Calculated properties

Q: What does G0W0@ωB97X-D3(BJ)//ωB97X-D3(BJ) give for gaseous SnMe2I2 (name: diiododimethyltin) (remark: not checked against measurements)?
A: The binding energy of occupied level 2 (counted from the highest, with levels of like energy grouped) is 9.6 eV, the binding energy of occupied level 3 (counted from the highest, with levels of like energy grouped) is 9.8 eV, the binding energy of occupied level 4 (counted from the highest, with levels of like energy grouped) is 9.9 eV, the binding energy of occupied level 5 (counted from the highest, with levels of like energy grouped) is 11.1 eV, the binding energy of occupied level 6 (counted from the highest, with levels of like energy grouped) is 11.2 eV and the binding energy of occupied level 7 (counted from the highest, with levels of like energy grouped) is 11.4 eV.

Task: estimate the DD-PBE0 on HSE06 geometries result for Ni(Ti) in rutile TiO2 (charge -2, spin 1, about D2h symmetry, nucleus: Ti with 6 O at 1.87 to 2.01 Å, 2.9 Å from the atom with the most spin, mean of 2 alike) (remark: hardly checked against measurements for such a metal).
Answer: isotropic ⁴⁷Ti hyperfine coupling a 0.35 MHz and axial ⁴⁷Ti hyperfine coupling b (A∥ = a + 2b) -0.16 MHz

Q: What does HSE06-D3(BJ)//r2SCAN+rVV10 give for the etch step Br2(g) → 2 Br (near the surface, with no covalent bond to it), with none of the surface's bonds parted (the first reaction of Br2 near the Si-Si back bond of (*Si)3SiCl) on Si(111) with a full layer of Cl, one on each top Si atom (1.15 nm² slab cell) (remark: not checked against measurements; the path was followed in a higher electronic state)?
A: The reaction energy (from the separated reactants to the product) is 1.92 eV.

Q: What does PBEsol on HSE06 geometries give for Pt(Mg) in periclase (MgO) (charge +1, spin 1/2, about D4h symmetry, nucleus: Mg with 6 O at 2.07 to 2.15 Å, 3.01 Å from the atom with the most spin, mean of 8 alike) (remark: the isotropic part lacks core polarization)?
A: The isotropic ²⁵Mg hyperfine coupling a is 0.64 MHz and the axial ²⁵Mg hyperfine coupling b (A∥ = a + 2b) is -0.12 MHz.

Q: What does r2SCAN+rVV10 give for aniline adsorbed on diamond(111), with one H on each top C atom (coverage 1.14 per nm², intact)?
A: The net Bader charge on the adsorbate is 0.00 e and the vacuum level shift on adsorption is 0.30 eV.

Task: estimate the HSE06 result for a Si vacancy near the interface of SiO2 on 4H-SiC(11-20) (5.3 Å into the 4H-SiC from interface 1, at a site bonded to 4 C) (remark: one site in one model; a metastable level; the defect moves or rebonds away from this site; this method missed its lab check).
Answer: vertical level above valence band of 4H-SiC (charge +1 to 0) 2.53 eV, relaxation energy after the vertical transition (charge +1 to 0) 0.48 eV, vertical level above valence band of 4H-SiC (charge 0 to +1) 1.51 eV, relaxation energy after the vertical transition (charge 0 to +1) 0.53 eV and mass-weighted displacement ΔQ between the charge states (+1/0) 1.9 amu^½ Å

Task: estimate the rev-vdW-DF2 result for cyclo[CCCHCHCH] adsorbed on Al/Cu-terminated θ-CuAl2(101).
Answer: shortest bond from adsorbate C to surface Al 1.98 Å, shortest bond from adsorbate C to surface Cu 2.13 Å, longest C-C bond length within the adsorbate 1.49 Å and longest C-H bond length within the adsorbate 1.10 Å

Q: What does PBEsol ΔSCF on r2SCAN+rVV10 geometries give for a C atom (in C8H23OSb2Si2; bonded to 2 H, O and C) of the adsorbed product of the step O-Sb(OEt)2* + Sb(SiMe3)3 → O-Sb(OEt)(Sb(SiMe3)2)* + SiMe3(OEt) (earlier: Sb(OEt)3 binds at O-H and loses OEt as EtOH) on α-cristobalite SiO2(101) with 4.9 single silanols per nm² (coverage 0.61 per nm²) (remark: its lab check passed, but had no case like this; the product may have lower forms; less sure, as electrons probably drifted into a level that the hole pulls down)?
A: The core-level C 1s binding energy (from the vacuum level of the adsorbate-free surface, calibrated to one measured line) is 291.89 eV.

Q: What does RPBE give for a single Ti adatom at a B step (with a triangular microfacet) of Hf(0001) (remark: the same calculation in r2SCAN+rVV10 missed its lab check on barriers; functionals disagree on its spin)?
A: The hopping barrier along the step's foot is 0.075 eV, the barrier for descending the step by a hop, from its upper edge is 1.109 eV and the barrier for descending the step by exchange, from its upper edge is 0.317 eV.

Task: estimate the r2SCAN molecular dynamics result for the molybdenum recoil atom in MoS2 (2H stacking, CN = 6 (S), N = 150 atoms, T = 0 K, lattice from r2SCAN+rVV10, recoil tilted ~3° from [0001], 48° from the vector to a bonded atom, impact parameter b = 0.2 Å for the S 4.7 Å downrange) (remark: not checked against measurements).
Answer: threshold displacement energy (for any lasting damage) 15.0 eV and threshold displacement energy (for a Frenkel pair, not necessarily of the struck atom) 15.0 eV

Task: estimate the LAK on r2SCAN geometries result for an O vacancy with one H 3.6 Å away (charge 0; as H on metal; the missing O was bonded to 2 Ga and 1 Zn; the metals nearest to the vacant site are Ga at 1.6 Å, Ga at 1.8 Å, Zn at 2.1 Å, Ga at 3.2 Å and Ga at 3.3 Å) in amorphous Ga-Zn-O with Ga:Zn = 2:1 (remark: not checked against measurements; a learned potential made the glass; this form is never the stable one in HSE06).
Answer: standard deviation of the whole ESR pattern from In, Ga and H hyperfine splittings 52.3 mT, standard deviation of the whole ESR pattern from In, Ga and H hyperfine splittings (without the nucleus that adds most) 31.4 mT and participation ratio of the spin (as a share of a cell of about 170 atoms) 0.047

Q: What does PBEsol give for Pca2₁ HfO2 with 6.25% La on cation sites, compensated by vacancies on 1.56% of O sites ((001) film, 0% biaxial strain, Hf30La2O63 SQS cell, homogeneous polarization switching via the tetragonal phase) (remark: not checked against measurements; the tetragonal structure is distorted)?
A: The switching barrier is 64.0 meV per formula unit, the energy of the reversed state relative to the start, with the dopants left in place is 40.5 meV per formula unit and the spontaneous polarization (half the charge switched along c) is 47.8 μC/cm².

Q: What does RPBE ΔSCF on r2SCAN+rVV10 geometries give for a surface Ti atom (bonded to 8 Si, and to Cl of the adsorbate; 0.1 Å above the adsorbate-free surface's top heavy atom; one of 4 alike) beside reacted GeCl4 (split into Ge (on Si) and 4 × Cl (on Ti)) on clean C54-TiSi2(001) slab (at a coverage of 0.64/nm²) (remark: its lab check passed, but had no case like this; the thin slab distorts; the surface is metastable, as it has a lower form; other products may be lower)?
A: The core-level Ti 2p3/2 binding-energy shift (relative to the substrate's own line) is 0.82 eV.

Task: estimate the LAK on r2SCAN geometries result for an O atom (of a hydroxyl; neighbours Zn at 1.92 Å (which has 4 O), Zn at 2.03 Å (5 O), Zn at 2.15 Å (4 O); H at 0.973 Å; 0.97 Å from the defect) at interstitial H (charge +1; as a hydroxyl; nearest metals Zn at 2.4 Å, Zn at 2.5 Å, Zn at 2.7 Å, Zn at 2.8 Å and Ga at 3.1 Å) in In-Ga-Zn oxide (amorphous, 3:1:2 metal atomic ratio) (remark: such values missed their lab check; a learned potential made the glass).
Answer: quadrupole coupling C_Q of ¹⁷O -5.99 MHz and field-gradient asymmetry η 0.65

Q: What does r2SCAN give for Al(B)–N(B) in h-BN (at the measured lattice, charge +2, atom: B with 3 N at 1.41 to 1.51 Å, 2.5 Å from the defect)?
A: The Bader charge of B (ground state) is 2.21 e and the change in the Bader charge of B (from the perfect crystal) is -0.01 e.

Task: estimate the r2SCAN-D4//ωB97X-D3(BJ) result for the gas-phase dissociative ionization e⁻ + CrO2(OEt)2 → CrO2(OEt) + OEt⁺ (rearranged) + 2 e⁻ (remark: not checked against measurements; the double hybrid and the other functionals disagree).
Answer: thermochemical threshold energy at 0 K 9.76 eV

Q: What does transition-state theory on r2SCAN+rVV10 give for one S atom on free-standing pristine graphene (remark: not checked against measurements; bonds of the sheet break open; the atom probably desorbs more easily than it passes; rough, by a factor of ten or more; no tunnelling)?
A: The log10 of the rate of crossing the barrier through the sheet in s⁻¹ (from where it lands, 25 °C) is -150.0, the log10 of the prefactor for crossing the barrier through the sheet in s⁻¹ (from where it lands, 25 °C) is 11.9, the log10 of the rate of crossing the barrier through the sheet in s⁻¹ (from where it lands, 400 °C) is -59.6 and the log10 of the prefactor for crossing the barrier through the sheet in s⁻¹ (from where it lands, 400 °C) is 12.1.

Q: What does PBEsol give for Ruddlesden-Popper Sr4Zr3O10 ((001) film at +2% biaxial strain, space group P21/c, the ideal Ruddlesden-Popper cell's axes a ≤ b, single domain at 0 K and fixed strain) (remark: not checked against measurements; the Ruddlesden-Popper cell can't hold tilts that may lower it)?
A: The permittivity between fields of ±1 MV/cm (normal to the film) is 20.6, the polarization induced by 1 MV/cm (normal to the film) is 1.73 μC/cm² and the energy density stored at 1 MV/cm (normal to the film) is 0.87 J/cm³.

Task: estimate the PBEsol (partly with r2SCAN force constants) + T-matrix and Boltzmann transport result for Zn(i) in zincblende AlSb (uncharged) (remark: the same calculation in r2SCAN missed its lab check).
Answer: threshold defect concentration (lowering the lattice thermal conductivity at 300 K by 10%) 6.7e+18 cm⁻³ and threshold defect concentration (lowering the lattice thermal conductivity at 300 K by 50%) 1.1e+20 cm⁻³

Task: estimate the ωB97M-V//ωB97X-D3(BJ) result for the gas-phase dissociative electron attachment e⁻ + GeH3(hmds) → GeH2(hmds)⁻ + H (hmds: bis(trimethylsilyl)amido) (remark: not checked against measurements).
Answer: thermochemical threshold energy at 0 K 1.46 eV

Task: estimate the r2SCAN+rVV10 result for monoclinic (P21/c) ZrO2 with Be on 3.12% of the cation sites and compensating vacancies on 1.56% of the O sites (clamped to the polar phase's (001) plane at +2% biaxial strain, in its own lowest orientation, one quasi-random Zr31BeO63 cell).
Answer: mean bond length of Be 1.571 Å

Task: estimate the r2SCAN result for a Si dangling bond (backed by three O) near the interface of SiO2 on Si(001) under 1.5% biaxial compression (3.6 Å into the amorphous SiO2 from interface 2, total charge 0, reaction: Si• + H2 → Si-H + H) (remark: one path at one site in one model; only H's modes are counted; the same calculation in HSE06 missed its lab check).
Answer: zero-point correction to the forward barrier (with hydrogen) -0.119 eV, zero-point correction to the forward barrier (with deuterium) -0.084 eV, zero-point correction to the reverse barrier (with hydrogen) -0.060 eV, zero-point correction to the reverse barrier (with deuterium) -0.043 eV, zero-point correction to the reaction energy (with hydrogen) -0.059 eV and zero-point correction to the reaction energy (with deuterium) -0.041 eV

Task: estimate the HSE06 on r2SCAN geometries result for a Ga atom (bonded to 4 O; to 5 O without the defect; 2.37 Å from the defect) at an O vacancy holding one H (charge +1; as H on metal; the missing O was bonded to 3 Ga; nearest metals Ga at 1.9 Å, Ga at 2.4 Å, Ga at 2.8 Å, Zn at 2.9 Å and Zn at 3.4 Å) in amorphous Ga-Zn-O with Ga:Zn = 1:1 (remark: such values missed their lab check; a learned potential made the glass).
Answer: quadrupole coupling C_Q of ⁷¹Ga 42.4 MHz

Q: What does r2SCAN give for a Zn atom (bonded to 4 O; 3.51 Å from the defect) at an O vacancy with one H 2.1 Å away (charge +1; as H on metal; the missing O was bonded to 3 Ga; the metals nearest to the vacant site are Ga at 1.9 Å, Ga at 2.2 Å, Ga at 2.4 Å, Zn at 2.6 Å and Zn at 2.7 Å) in amorphous Ga-Zn oxide (Ga:Zn = 1:2) (remark: such values missed their lab check; a learned potential made the glass)?
A: The quadrupole coupling C_Q of ⁶⁷Zn is 29.1 MHz and the field-gradient asymmetry η is 0.45.